Relaxed structures from a DFT study of an O vacancy near the interface of amorphous HfO2 on amorphous Al2O3

They can include metastable forms and reference structures, such as a clean host or a free molecule. Learned potentials proposed many of the starting structures, and made any amorphous part.

A periodic cell (Al52Hf40O157, charge +2), relaxed in r2SCAN:
249
Lattice="11 0 0 0 11 0 0 0 23.3476" pbc="T T T"
O 0.753 4.469 0.106
Hf 0.083 6.498 0.192
Hf 1.16 9.421 0.315
Hf 4.652 2.197 0.407
O 2.379 0.097 0.526
O 9.643 3.06 0.501
O 3.875 5.354 0.492
O 7.055 7.192 0.497
Hf 8.147 1.808 0.803
Hf 8.063 8.8 1.049
Hf 4.444 9.952 0.996
O 9.991 8.093 1.117
O 1.502 7.572 1.43
O 4.405 7.735 1.389
O 8.533 10.911 1.38
O 7.543 4.937 1.517
O 0.879 1.849 1.615
O 6.273 9.714 1.684
Hf 5.472 5.715 1.826
O 4.426 1.013 1.995
O 5.053 3.629 1.983
Hf 0.081 3.716 2.086
O 10.328 5.705 2.092
O 0.71 9.859 2.263
Hf 2.085 0.53 2.695
O 7.064 1.681 2.737
O 3.304 9.808 2.672
O 1.752 4.236 2.873
Hf 10.918 7.954 2.993
O 8.393 8.938 3.12
Hf 3.128 7.828 3.209
Hf 7.359 10.703 3.195
Hf 8.442 5.335 3.279
O 4.053 6.061 3.283
O 6.755 6.648 3.28
O 9.598 3.49 3.515
Hf 5.128 2.41 3.569
O 1.489 6.874 3.94
O 3.256 1.672 4.034
O 7.144 3.955 4.091
O 9.481 6.963 4.223
O 8.832 0.454 4.414
O 0.975 0.737 4.386
Hf 2.658 4.979 4.442
O 6.206 9.783 4.57
O 4.494 4.036 4.69
Hf 8.43 2.413 4.849
Hf 7.428 7.901 4.782
O 0.109 9.004 4.755
O 3.722 8.274 5.043
O 6.264 2.018 5.372
Hf 10.493 10.817 5.448
O 1.686 3.455 5.463
O 7.631 5.973 5.65
Hf 2.288 1.494 5.881
Hf 6.17 4.313 5.891
O 8.853 9.011 5.852
O 10.077 1.912 6.095
Hf 10.403 7.538 6.102
O 4.091 0.446 6.209
Hf 4.779 9.479 6.157
O 10.431 5.508 6.332
O 2.452 5.747 6.413
O 8.003 3.466 6.593
O 6.467 8.344 6.59
O 1.273 10.933 6.727
O 4.768 3.329 7.165
Hf 0.879 4.271 7.151
O 7.71 0.825 7.448
Hf 5.621 1.421 7.399
O 0.903 8.201 7.355
Hf 8.59 5.282 7.492
Hf 7.798 9.714 7.531
O 9.867 10.561 7.478
O 1.66 2.438 7.775
O 6.46 5.217 7.77
O 9.209 7.348 7.779
Hf 2.555 7.13 7.908
O 3.669 8.852 7.893
O 5.79 10.384 7.902
Hf 9.461 1.717 8.051
O 10.072 3.794 8.252
Hf 0.658 10.047 8.438
O 1.274 5.624 8.604
O 3.939 1.051 8.805
Hf 5.071 4.299 8.927
O 6.134 2.469 9.119
O 4.11 6.148 9.239
O 10.974 0.87 9.348
O 8.343 9.367 9.397
O 8.558 5.575 9.503
Hf 4.274 10.106 9.492
Hf 2.233 1.876 9.682
O 3.154 3.773 9.66
O 2.147 10.506 9.763
Hf 9.441 7.474 9.877
O 0.009 8.778 9.932
O 8.908 2.252 9.95
O 2.242 7.476 10.048
O 5.763 8.58 10.041
Hf 2.037 5.366 10.44
O 0.788 3.737 10.513
Hf 9.592 4.085 10.505
O 5.76 0.021 10.646
O 5.555 4.112 10.944
Hf 4.503 7.299 10.924
Hf 5.582 1.968 11
O 10.629 6.117 10.98
Hf 7.234 9.694 11.089
Hf 10.153 0.916 11.318
O 3.659 1.725 11.313
O 3.64 9.113 11.313
O 8.409 7.935 11.496
Hf 1.529 9.017 11.455
O 1.25 1.482 11.615
O 8.208 0.391 11.77
O 8.242 4.5 12.006
O 3.223 6.027 12.024
O 6.147 6.613 12.039
O 10.143 2.779 12.131
Al 6.523 4.88 12.137
O 10.931 10.175 12.116
Al 0.854 3.204 12.244
Al 2.711 1.266 12.771
O 6.452 2.155 12.789
Al 10.759 6.341 12.758
O 1.118 7.53 12.852
O 0.716 4.854 13.018
Al 7.514 7.406 12.996
O 6.893 9.157 13.025
O 2.099 10.479 13.204
Al 8.091 1.386 13.372
O 2.213 2.949 13.388
O 9.091 6.37 13.546
O 4.225 0.674 13.651
O 9.806 0.789 13.672
Al 2.754 6.637 13.661
O 6.611 4.675 13.89
Al 0.303 10.713 13.888
Al 8.396 4.591 13.995
O 3.546 8.225 13.991
Al 5.597 1.56 14.257
O 8.626 2.858 14.315
Al 3.566 10.04 14.258
O 4.369 5.899 14.483
O 7.012 0.507 14.565
Al 1.537 4.117 14.687
O 6.76 7.343 14.746
Al 6.837 9.742 14.702
O 0.856 1.227 14.879
Al 10.214 2.156 14.921
Al 4.903 7.567 15.028
Al 5.386 4.652 15.142
O 1.938 5.863 15.085
O 10.81 9.662 15.213
O 10.828 3.87 15.289
O 5.169 9.524 15.293
O 5.198 2.858 15.392
O 8.227 9.192 15.641
O 8.424 5.237 15.798
O 3.03 10.797 15.774
Al 8.21 7.318 15.902
O 2.38 3.205 16
Al 2.173 1.342 16.052
O 9.989 7.095 16.199
O 9.641 1.23 16.318
Al 10.24 5.209 16.438
Al 9.326 10.427 16.362
Al 0.061 8.469 16.498
O 4.319 7.372 16.69
Al 2.254 6.264 16.83
O 5.846 4.911 16.888
Al 4.343 10.303 16.985
O 5.271 0.751 17.228
Al 5.489 2.422 17.151
O 1.625 7.931 17.157
Al 7.634 4.67 17.329
O 7.233 2.859 17.363
O 0.708 5.519 17.379
O 7.371 7.164 17.494
Al 8.499 1.662 17.557
O 10.345 9.693 17.635
O 8.017 10.979 17.615
O 2.455 1.545 17.756
Al 2.518 3.389 17.787
Al 5.628 7.633 17.822
O 9.564 4.366 17.916
O 3.177 5.189 17.911
O 5.547 9.357 18.028
O 2.98 10.065 18.208
O 4.378 3.163 18.402
Al 4.887 4.984 18.447
Al 2.127 8.659 18.691
Al 6.914 10.22 18.713
O 1.15 3.55 18.953
Al 0.127 5.054 19.049
O 9.131 2.039 19.129
O 7.611 5.118 19.079
O 5.33 6.582 19.177
Al 10.679 10.363 19.24
Al 2.667 0.498 19.25
Al 8.036 6.95 19.261
O 0.842 0.615 19.548
O 9.764 6.831 19.482
O 7.687 8.828 19.512
Al 8.799 3.816 19.573
O 0.678 8.976 19.674
O 3.04 7.892 19.968
O 6.698 0.414 20.084
O 1.107 6.208 20.052
Al 0.972 2.291 20.175
O 5.339 4.407 20.245
O 2.729 1.982 20.289
Al 3.959 3.196 20.377
Al 0.015 7.546 20.448
O 9.434 10.768 20.397
Al 8.264 1.263 20.522
O 10.24 4.208 20.535
O 3.737 10.619 20.564
Al 2.694 6.285 20.813
O 7.825 3.017 20.859
Al 5.767 6.048 20.939
O 7.31 6.938 21.005
Al 3.976 8.873 21.139
Al 5.27 0.268 21.233
O 2.98 4.514 21.155
Al 7.255 8.678 21.212
O 5.043 2.212 21.42
O 5.666 9.348 21.488
Al 6.364 3.437 21.635
O 4.38 6.935 21.695
O 0.438 2.37 21.884
Al 9.516 10.615 22.148
O 0.123 8.061 22.167
O 8.469 1.012 22.311
Al 10.359 3.827 22.32
O 6.399 5.039 22.373
O 8.405 9.261 22.419
O 2.026 6.361 22.537
O 9.466 5.505 22.718
O 3.141 8.873 22.838
Al 2.535 4.511 22.927
O 0.082 10.905 22.854
O 5.098 0.325 23.01
Al 1.297 1.477 23.229
O 2.786 2.735 23.241
Al 7.784 5.701 23.234
O 6.584 2.667 23.316
Al 3.513 7.065 23.316

A periodic cell (Al52Hf40O157, charge +1, net moment 1 μB), relaxed in r2SCAN:
249
Lattice="11 0 0 0 11 0 0 0 23.3476" pbc="T T T"
Al 3.447 7.075 0.017
O 0.746 4.463 0.094
Hf 0.066 6.499 0.194
Hf 1.143 9.421 0.302
Hf 4.644 2.188 0.411
O 2.385 0.099 0.507
O 9.634 3.058 0.489
O 3.839 5.36 0.503
O 7.115 7.23 0.484
Hf 8.144 1.808 0.81
Hf 4.442 9.935 1.008
O 10.063 8.125 1.136
Hf 8.125 8.816 1.074
O 1.57 7.548 1.381
O 4.41 7.737 1.402
O 8.553 10.924 1.393
O 7.534 4.95 1.526
O 0.86 1.833 1.584
O 6.287 9.738 1.655
Hf 5.425 5.723 1.859
O 4.427 1.014 1.997
O 5.041 3.629 1.98
Hf 0.085 3.702 2.074
O 10.331 5.678 2.07
O 0.711 9.915 2.209
Hf 2.078 0.528 2.676
O 7.061 1.695 2.729
O 3.312 9.828 2.687
O 1.782 4.155 2.838
Hf 0.11 7.964 3.016
O 8.328 8.95 3.139
Hf 7.319 10.709 3.198
Hf 8.466 5.35 3.269
O 4.011 6.038 3.281
O 6.741 6.637 3.3
Hf 3.076 7.864 3.27
O 9.608 3.487 3.51
Hf 5.123 2.416 3.573
O 3.262 1.664 4.04
O 1.471 6.689 4.039
O 7.173 3.963 4.099
O 9.491 6.979 4.219
O 8.819 0.452 4.408
O 0.965 0.738 4.375
Hf 2.631 4.973 4.408
O 6.168 9.79 4.575
O 4.523 4.031 4.694
Hf 8.438 2.415 4.843
Hf 7.433 7.902 4.773
O 0.15 9.018 4.785
O 3.658 8.278 5.127
O 6.277 2.007 5.365
Hf 10.484 10.814 5.44
O 1.667 3.442 5.46
O 7.649 5.976 5.66
O 8.861 9.021 5.85
Hf 2.279 1.495 5.864
Hf 6.182 4.321 5.881
O 10.08 1.906 6.093
Hf 10.402 7.529 6.062
O 4.09 0.453 6.231
Hf 4.775 9.484 6.17
O 10.444 5.495 6.34
O 2.506 5.688 6.464
O 8.012 3.46 6.601
O 6.474 8.354 6.59
O 1.274 10.936 6.726
O 4.786 3.324 7.164
Hf 0.907 4.279 7.151
O 0.913 8.195 7.348
O 7.716 0.823 7.449
Hf 5.632 1.423 7.391
Hf 8.605 5.281 7.484
Hf 7.805 9.713 7.527
O 9.872 10.562 7.484
O 1.669 2.435 7.778
O 6.464 5.227 7.769
O 9.223 7.345 7.774
Hf 2.558 7.13 7.886
O 3.68 8.851 7.922
O 5.795 10.387 7.916
Hf 9.468 1.721 8.044
O 10.085 3.793 8.266
Hf 0.665 10.037 8.42
O 1.262 5.652 8.616
O 3.956 1.058 8.83
Hf 5.086 4.299 8.915
O 6.148 2.471 9.119
O 10.985 0.872 9.346
O 4.101 6.133 9.261
O 8.346 9.363 9.397
O 8.558 5.573 9.5
Hf 4.277 10.111 9.498
O 3.167 3.761 9.642
Hf 2.232 1.866 9.677
O 2.148 10.508 9.761
Hf 9.445 7.472 9.868
O 0.017 8.772 9.929
O 8.916 2.248 9.951
O 2.266 7.483 10.063
O 5.763 8.579 10.052
Hf 2.078 5.359 10.414
O 0.806 3.751 10.522
Hf 9.602 4.091 10.495
O 5.763 0.019 10.665
O 5.555 4.112 10.941
Hf 4.491 7.31 10.929
Hf 5.571 1.97 10.989
O 10.615 6.118 10.988
Hf 7.241 9.693 11.086
Hf 10.157 0.921 11.306
O 3.651 1.732 11.323
O 3.642 9.127 11.33
Hf 1.529 9.017 11.448
O 8.407 7.931 11.492
O 1.246 1.485 11.62
O 8.216 0.389 11.769
O 8.242 4.503 12.003
O 3.221 6.021 12.034
O 6.142 6.615 12.042
O 10.144 2.783 12.125
Al 6.523 4.883 12.128
O 10.928 10.175 12.112
Al 0.854 3.214 12.246
Al 2.704 1.271 12.774
O 6.448 2.151 12.78
Al 10.757 6.342 12.757
O 1.117 7.531 12.857
O 0.695 4.851 13.043
Al 7.512 7.406 12.992
O 6.899 9.157 13.025
O 2.094 10.484 13.205
Al 8.09 1.387 13.362
O 2.207 2.953 13.393
O 9.087 6.375 13.548
O 4.216 0.68 13.662
O 9.803 0.791 13.675
Al 2.746 6.64 13.663
O 6.61 4.679 13.884
Al 0.298 10.714 13.882
Al 8.394 4.594 13.983
O 3.539 8.227 13.997
Al 5.595 1.564 14.254
O 8.623 2.86 14.309
Al 3.558 10.041 14.255
O 4.366 5.907 14.491
O 7.012 0.51 14.56
Al 1.528 4.116 14.692
O 6.756 7.344 14.747
Al 6.836 9.746 14.698
O 0.851 1.225 14.884
Al 10.208 2.154 14.921
Al 4.9 7.573 15.031
Al 5.388 4.661 15.138
O 1.936 5.861 15.089
O 10.806 9.661 15.21
O 10.823 3.862 15.303
O 5.168 9.527 15.288
O 5.196 2.872 15.379
O 8.224 9.194 15.639
O 8.418 5.239 15.794
O 3.016 10.783 15.775
Al 8.204 7.319 15.903
O 2.377 3.201 16.002
Al 2.173 1.337 16.052
O 9.984 7.096 16.199
O 9.631 1.228 16.318
Al 10.232 5.207 16.437
Al 9.321 10.427 16.36
Al 0.058 8.47 16.496
O 4.323 7.389 16.696
Al 2.244 6.26 16.833
O 5.846 4.915 16.886
Al 4.343 10.301 16.979
Al 5.481 2.431 17.137
O 5.254 0.763 17.179
O 1.621 7.93 17.156
O 7.226 2.856 17.349
Al 7.633 4.662 17.323
O 0.7 5.517 17.375
O 7.368 7.176 17.497
Al 8.487 1.658 17.557
O 10.342 9.695 17.631
O 8.011 10.975 17.618
O 2.46 1.541 17.756
Al 2.522 3.386 17.788
Al 5.627 7.644 17.831
O 9.556 4.362 17.909
O 3.179 5.189 17.904
O 5.557 9.372 18.031
O 2.983 10.061 18.206
O 4.381 3.166 18.399
Al 4.89 4.989 18.451
Al 2.129 8.655 18.693
Al 6.931 10.207 18.735
O 1.146 3.547 18.944
Al 0.124 5.053 19.047
O 9.115 2.047 19.127
O 7.603 5.115 19.068
O 5.326 6.588 19.182
Al 10.679 10.363 19.237
Al 2.671 0.492 19.252
Al 8.028 6.944 19.267
O 0.844 0.613 19.541
O 9.759 6.82 19.471
O 7.696 8.82 19.532
Al 8.792 3.822 19.574
O 0.673 8.972 19.664
O 1.113 6.213 20.028
O 3.041 7.893 19.969
O 6.693 0.418 20.082
Al 0.976 2.289 20.169
O 5.335 4.415 20.25
O 2.732 1.982 20.281
Al 3.961 3.197 20.383
Al 0.01 7.538 20.438
O 9.427 10.78 20.38
Al 8.254 1.272 20.524
O 10.236 4.214 20.527
O 3.735 10.613 20.564
Al 2.69 6.287 20.819
O 7.82 3.027 20.862
Al 5.746 6.054 20.961
O 7.3 6.927 21.003
O 2.975 4.512 21.148
Al 5.267 0.261 21.238
Al 7.26 8.664 21.241
Al 3.975 8.862 21.156
O 5.047 2.21 21.413
O 5.669 9.342 21.478
Al 6.362 3.442 21.65
O 4.359 6.936 21.716
O 0.434 2.375 21.869
O 0.099 8.051 22.148
Al 9.517 10.624 22.13
O 8.464 1.014 22.306
Al 10.354 3.83 22.317
O 6.386 5.045 22.387
O 8.422 9.271 22.42
O 2 6.352 22.516
O 9.453 5.501 22.709
O 3.133 8.874 22.837
O 0.094 10.911 22.805
Al 2.524 4.509 22.923
O 5.087 0.318 23.008
Al 1.297 1.468 23.21
O 2.785 2.732 23.224
O 6.577 2.662 23.317
Al 7.777 5.706 23.252

A periodic cell (Al52Hf40O157, charge +2), relaxed in r2SCAN:
249
Lattice="11 0 0 0 11 0 0 0 23.3476" pbc="T T T"
Al 3.441 7.075 0.035
O 0.755 4.46 0.13
Hf 0.083 6.5 0.211
Hf 1.185 9.435 0.328
Hf 4.672 2.19 0.447
O 9.664 3.07 0.525
O 3.831 5.359 0.545
O 2.421 0.089 0.565
O 7.089 7.239 0.575
Hf 8.156 1.821 0.787
Hf 4.465 9.962 1.048
Hf 8.109 8.879 1.081
O 10.029 8.097 1.185
O 1.563 7.567 1.393
O 4.431 7.687 1.448
O 8.544 10.947 1.398
O 7.576 5.015 1.577
O 0.915 1.828 1.657
Hf 5.505 5.675 1.737
O 6.288 9.754 1.73
O 4.412 1.006 2.044
O 5.084 3.644 1.996
Hf 0.077 3.668 2.105
O 10.339 5.647 2.094
O 0.768 9.88 2.269
O 7.064 1.757 2.623
Hf 2.183 0.554 2.771
O 1.767 4.24 2.836
O 3.363 9.764 2.791
Hf 0.097 8.015 3.009
O 8.398 9.04 3.12
Hf 7.356 10.834 3.25
Hf 8.584 5.355 3.312
Hf 3.335 7.785 3.308
O 4.288 5.965 3.436
O 6.713 6.587 3.49
Hf 5.192 2.431 3.641
O 9.561 3.533 3.57
O 1.658 6.862 3.913
O 3.346 1.706 4.112
O 9.6 7.053 4.135
O 7.063 4.015 4.225
O 8.927 0.51 4.36
O 1.105 0.742 4.438
Hf 2.621 4.899 4.456
O 6.281 9.731 4.583
Hf 7.607 8.064 4.738
O 4.466 3.98 4.776
O 0.24 9.01 4.78
Hf 8.389 2.423 4.979
Hf 5.907 5.365 5.15
O 4.012 7.971 5.145
O 6.391 1.621 5.17
O 1.668 3.432 5.467
Hf 10.598 10.886 5.451
O 7.901 6.059 5.575
O 8.985 9.089 5.83
Hf 2.491 1.552 6.054
O 10.15 1.9 6.074
Hf 10.45 7.547 6.125
O 4.148 0.252 6.172
Hf 4.901 9.367 6.229
O 10.442 5.501 6.322
O 2.487 5.706 6.417
O 6.629 8.285 6.592
O 8.144 3.317 6.768
O 1.374 10.973 6.798
O 4.257 2.844 7.062
O 6.04 5.149 7.142
Hf 5.647 1.34 7.225
Hf 0.883 4.248 7.178
O 0.951 8.202 7.344
O 7.767 0.783 7.367
Hf 8.581 5.19 7.365
Hf 7.903 9.71 7.547
O 9.929 10.589 7.491
O 1.594 2.433 7.822
O 9.236 7.408 7.759
Hf 2.585 7.104 7.91
O 3.733 8.8 7.908
O 5.865 10.343 7.894
Hf 9.452 1.764 8.011
O 10.132 3.826 8.284
Hf 0.672 10.036 8.448
Hf 4.911 4.133 8.529
O 1.271 5.625 8.601
O 3.938 0.973 8.873
O 6.098 2.505 8.877
O 4.09 6.041 9.17
O 0.018 0.879 9.367
O 8.444 5.54 9.355
O 8.389 9.401 9.426
Hf 4.293 10.066 9.524
O 3.162 3.685 9.558
Hf 2.19 1.795 9.706
O 2.146 10.457 9.806
O 8.873 2.238 9.903
Hf 9.409 7.447 9.851
O 0.021 8.713 9.923
O 2.297 7.431 10.027
O 5.779 8.55 10.03
Hf 2.153 5.284 10.37
O 0.834 3.748 10.534
Hf 9.556 4.091 10.459
O 5.777 0.034 10.623
O 5.561 4.119 10.721
Hf 5.509 2.02 10.825
Hf 4.515 7.235 10.86
O 10.497 6.074 10.967
Hf 7.231 9.691 11.091
Hf 10.15 0.896 11.291
O 3.626 1.76 11.332
O 3.658 9.051 11.319
O 8.352 7.899 11.465
Hf 1.527 8.98 11.452
O 1.222 1.469 11.648
O 8.217 0.369 11.756
O 8.199 4.496 11.939
Al 6.468 4.821 12.022
O 3.22 5.986 12.011
O 6.107 6.569 12.011
O 10.109 2.777 12.059
O 10.923 10.15 12.1
Al 0.816 3.213 12.25
O 6.393 2.155 12.647
Al 10.712 6.31 12.734
Al 2.683 1.272 12.787
O 1.092 7.48 12.818
Al 7.463 7.368 12.974
O 6.87 9.133 13.018
O 0.624 4.825 13.069
O 2.078 10.462 13.207
Al 8.074 1.402 13.301
O 2.175 2.954 13.4
O 9.04 6.352 13.527
O 9.802 0.802 13.645
O 4.182 0.675 13.663
Al 2.74 6.617 13.65
O 6.559 4.644 13.81
Al 8.342 4.594 13.945
Al 0.283 10.705 13.875
O 3.501 8.217 14.019
Al 5.571 1.597 14.154
O 8.604 2.865 14.257
Al 3.537 10.034 14.269
O 6.976 0.535 14.487
O 4.343 5.898 14.486
Al 1.497 4.106 14.703
O 6.728 7.306 14.738
Al 6.81 9.771 14.673
O 0.833 1.21 14.897
Al 10.182 2.145 14.913
Al 4.878 7.564 15.032
Al 5.378 4.651 15.11
O 1.918 5.851 15.085
O 10.778 9.649 15.201
O 10.804 3.833 15.335
O 5.155 9.525 15.289
O 5.195 2.852 15.357
O 8.184 9.197 15.628
O 8.393 5.218 15.782
O 3.011 10.787 15.794
Al 8.178 7.314 15.887
O 2.368 3.199 16.013
Al 2.156 1.336 16.064
O 9.959 7.089 16.194
O 9.585 1.216 16.297
Al 10.214 5.198 16.436
Al 9.301 10.412 16.356
Al 0.046 8.459 16.489
O 4.309 7.369 16.703
Al 2.237 6.255 16.827
O 5.824 4.903 16.876
Al 4.334 10.306 16.992
Al 5.472 2.425 17.127
O 1.609 7.925 17.164
O 5.252 0.757 17.264
O 7.215 2.857 17.349
Al 7.613 4.665 17.32
O 0.688 5.514 17.38
O 7.356 7.162 17.495
Al 8.464 1.647 17.555
O 10.336 9.691 17.627
O 8.001 10.961 17.634
O 2.456 1.543 17.771
Al 2.513 3.387 17.798
Al 5.616 7.633 17.83
O 9.546 4.377 17.93
O 3.165 5.192 17.924
O 5.534 9.356 18.038
O 2.977 10.055 18.231
O 4.386 3.176 18.423
Al 4.883 4.991 18.449
Al 2.122 8.645 18.702
Al 6.897 10.209 18.735
O 1.148 3.545 18.97
Al 0.118 5.044 19.05
O 9.093 2.046 19.126
O 7.583 5.114 19.077
O 5.327 6.585 19.201
Al 10.68 10.361 19.228
Al 2.671 0.49 19.264
Al 8.011 6.939 19.272
O 9.736 6.83 19.513
O 7.653 8.804 19.538
O 0.842 0.612 19.564
Al 8.781 3.821 19.579
O 0.666 8.968 19.676
O 3.03 7.89 19.999
O 6.688 0.403 20.11
O 1.093 6.204 20.057
Al 0.984 2.286 20.195
O 2.739 1.975 20.302
O 5.345 4.419 20.301
Al 3.967 3.192 20.392
O 9.43 10.767 20.378
Al 8.247 1.27 20.523
O 10.23 4.193 20.547
Al 0 7.543 20.459
O 3.736 10.608 20.601
Al 2.677 6.279 20.828
O 7.81 3.034 20.878
Al 5.737 6.064 20.984
O 7.305 6.919 21.064
O 2.977 4.506 21.173
Al 7.26 8.673 21.248
Al 3.978 8.861 21.175
Al 5.267 0.266 21.265
O 5.042 2.21 21.449
O 5.669 9.338 21.531
Al 6.353 3.464 21.664
O 4.354 6.938 21.747
O 0.465 2.373 21.911
Al 9.547 10.624 22.122
O 0.117 8.06 22.183
O 8.493 1.015 22.299
Al 10.373 3.826 22.33
O 8.435 9.273 22.43
O 6.357 5.068 22.477
O 2.004 6.346 22.54
O 9.469 5.512 22.729
Al 2.524 4.497 22.941
O 3.16 8.873 22.889
O 0.107 10.914 22.856
O 5.123 0.323 23.052
Al 7.8 5.762 23.245
Al 1.327 1.47 23.264
O 2.809 2.729 23.273
O 6.587 2.688 23.319

A periodic cell (Al52Hf40O157, charge +1, net moment 1 μB), relaxed in r2SCAN:
249
Lattice="11 0 0 0 11 0 0 0 23.3476" pbc="T T T"
O 0.75 4.468 0.109
Hf 0.075 6.496 0.204
Hf 1.157 9.423 0.315
Hf 4.656 2.204 0.417
O 2.37 0.099 0.515
O 9.641 3.058 0.502
O 3.868 5.355 0.495
O 7.063 7.192 0.508
Hf 8.141 1.801 0.806
Hf 4.441 9.958 0.995
O 9.983 8.089 1.131
Hf 8.056 8.815 1.076
O 1.503 7.576 1.412
O 4.408 7.736 1.391
O 8.534 10.908 1.388
O 7.538 4.925 1.539
O 0.873 1.852 1.612
O 6.266 9.739 1.684
Hf 5.468 5.7 1.838
O 4.41 1.008 1.987
O 5.051 3.622 1.977
Hf 0.046 3.708 2.105
O 10.313 5.689 2.086
O 0.7 9.866 2.256
O 7.045 1.69 2.649
Hf 2.075 0.528 2.694
O 3.288 9.805 2.655
O 1.725 4.237 2.873
Hf 10.933 7.961 2.999
O 8.351 8.958 3.136
Hf 3.14 7.834 3.226
Hf 7.33 10.736 3.23
Hf 8.434 5.33 3.316
O 4.057 6.058 3.293
O 6.75 6.63 3.292
O 9.551 3.493 3.53
Hf 5.141 2.381 3.581
O 1.492 6.883 3.91
O 3.26 1.623 4.035
O 7.069 3.958 4.138
O 9.498 6.978 4.197
O 8.844 0.476 4.387
O 0.959 0.74 4.378
Hf 2.656 4.965 4.437
O 6.162 9.719 4.539
O 4.439 3.96 4.671
Hf 7.4 7.911 4.786
O 0.107 9.009 4.76
Hf 8.356 2.425 4.908
O 3.647 8.333 5.065
O 6.32 1.713 5.232
Hf 10.474 10.826 5.44
O 1.676 3.434 5.451
O 7.733 6.004 5.647
O 8.845 9.03 5.841
Hf 2.288 1.484 5.873
Hf 6.045 4.586 5.852
O 10.062 1.917 6.111
Hf 10.382 7.539 6.104
O 4.09 0.455 6.24
Hf 4.784 9.485 6.164
O 10.425 5.511 6.334
O 2.342 5.747 6.364
O 7.937 3.481 6.609
O 6.486 8.377 6.619
O 1.279 10.931 6.717
O 4.852 3.369 7.109
Hf 0.873 4.274 7.129
Hf 5.679 1.45 7.333
O 0.919 8.191 7.343
O 7.746 0.826 7.446
Hf 8.581 5.255 7.485
Hf 7.817 9.711 7.544
O 9.889 10.546 7.482
O 1.677 2.438 7.772
O 6.503 5.285 7.834
O 9.21 7.375 7.79
Hf 2.586 7.12 7.856
O 3.683 8.859 7.901
O 5.809 10.417 7.902
Hf 9.489 1.71 8.065
O 10.085 3.786 8.26
Hf 0.685 10.032 8.421
O 1.304 5.622 8.59
O 3.982 1.078 8.821
Hf 5.13 4.306 8.899
O 6.168 2.472 9.092
O 4.099 6.125 9.257
O 10.995 0.86 9.35
O 8.37 9.385 9.417
O 8.598 5.579 9.508
Hf 4.298 10.127 9.478
O 3.206 3.751 9.631
Hf 2.262 1.874 9.67
O 2.172 10.515 9.75
Hf 9.457 7.476 9.879
O 0.036 8.774 9.93
O 8.938 2.254 9.967
O 2.279 7.485 10.036
O 5.78 8.586 10.034
Hf 2.126 5.356 10.388
O 0.837 3.763 10.524
Hf 9.627 4.101 10.502
O 5.776 0.021 10.663
O 5.586 4.116 10.929
Hf 4.511 7.317 10.913
Hf 5.588 1.976 10.963
O 10.632 6.126 10.996
Hf 7.253 9.699 11.092
Hf 10.178 0.926 11.312
O 3.674 1.737 11.323
O 3.657 9.128 11.316
Hf 1.547 9.013 11.441
O 8.417 7.937 11.5
O 1.268 1.49 11.615
O 8.234 0.389 11.773
O 8.264 4.51 12.009
O 3.236 6.034 12.025
O 6.155 6.618 12.039
O 10.172 2.788 12.133
Al 6.542 4.886 12.125
O 10.95 10.177 12.113
Al 0.88 3.222 12.245
Al 2.723 1.272 12.77
O 6.463 2.151 12.764
Al 10.775 6.345 12.762
O 1.135 7.535 12.859
Al 7.522 7.409 12.995
O 6.904 9.159 13.031
O 0.709 4.852 13.058
O 2.111 10.486 13.209
Al 8.104 1.389 13.359
O 2.228 2.955 13.396
O 9.101 6.381 13.557
O 4.233 0.678 13.658
O 9.818 0.79 13.676
Al 2.758 6.644 13.657
O 6.622 4.675 13.882
Al 0.315 10.714 13.882
Al 8.409 4.596 13.984
O 3.555 8.229 13.997
Al 5.61 1.571 14.235
O 8.637 2.861 14.308
Al 3.575 10.045 14.258
O 4.377 5.902 14.485
O 7.022 0.516 14.56
Al 1.539 4.123 14.692
O 6.765 7.339 14.748
Al 6.845 9.753 14.701
O 0.865 1.228 14.883
Al 10.222 2.156 14.919
Al 4.911 7.568 15.027
Al 5.398 4.655 15.134
O 1.951 5.869 15.092
O 10.819 9.664 15.213
O 10.836 3.862 15.312
O 5.18 9.529 15.297
O 5.212 2.86 15.383
O 8.234 9.195 15.639
O 8.431 5.237 15.798
O 3.037 10.798 15.777
Al 8.217 7.318 15.898
Al 2.184 1.347 16.049
O 2.391 3.209 16.004
O 9.994 7.097 16.204
O 9.646 1.231 16.317
Al 10.246 5.208 16.442
Al 9.335 10.429 16.358
Al 0.068 8.471 16.498
O 4.326 7.376 16.691
Al 2.261 6.267 16.833
O 5.852 4.911 16.885
Al 4.35 10.306 16.986
Al 5.495 2.426 17.144
O 5.273 0.756 17.233
O 1.63 7.934 17.16
Al 7.639 4.669 17.326
O 7.24 2.859 17.359
O 0.713 5.524 17.383
O 7.376 7.169 17.492
Al 8.504 1.661 17.557
O 10.352 9.696 17.635
O 8.021 10.979 17.613
O 2.461 1.547 17.756
Al 2.525 3.391 17.79
Al 5.634 7.636 17.822
O 9.57 4.367 17.919
O 3.183 5.193 17.916
O 5.553 9.361 18.029
O 2.983 10.066 18.209
O 4.385 3.167 18.398
Al 4.894 4.987 18.448
Al 2.131 8.66 18.696
Al 6.921 10.22 18.716
O 1.152 3.551 18.951
O 9.137 2.038 19.128
Al 0.131 5.056 19.052
O 7.614 5.118 19.074
O 5.335 6.585 19.176
Al 10.682 10.363 19.243
Al 2.671 0.5 19.25
Al 8.037 6.952 19.262
O 0.845 0.616 19.547
O 9.765 6.831 19.482
O 7.694 8.831 19.514
Al 8.803 3.818 19.574
O 0.68 8.975 19.676
O 3.044 7.893 19.97
O 6.699 0.416 20.079
O 1.111 6.212 20.051
Al 0.974 2.293 20.176
O 5.338 4.415 20.247
O 2.731 1.987 20.283
Al 3.961 3.201 20.381
O 9.435 10.765 20.396
Al 8.265 1.263 20.521
O 10.243 4.208 20.537
Al 0.014 7.545 20.453
O 3.738 10.622 20.562
O 7.823 3.017 20.849
Al 2.695 6.286 20.821
Al 5.768 6.052 20.948
O 7.307 6.941 20.995
Al 3.977 8.875 21.144
Al 5.271 0.274 21.232
O 2.978 4.514 21.157
Al 7.258 8.678 21.218
O 5.048 2.212 21.406
O 5.667 9.349 21.48
Al 6.368 3.438 21.637
O 4.378 6.934 21.7
O 0.439 2.371 21.882
O 0.112 8.057 22.169
Al 9.507 10.61 22.15
O 8.461 1.006 22.302
Al 10.36 3.829 22.328
O 6.409 5.042 22.375
O 8.401 9.259 22.427
O 2.021 6.361 22.536
O 9.459 5.5 22.719
O 3.14 8.873 22.833
O 0.075 10.903 22.848
Al 2.529 4.511 22.933
O 5.094 0.33 23.004
Al 1.296 1.482 23.232
O 2.789 2.735 23.237
O 6.585 2.666 23.299
Al 7.786 5.693 23.266
Al 3.503 7.067 23.328
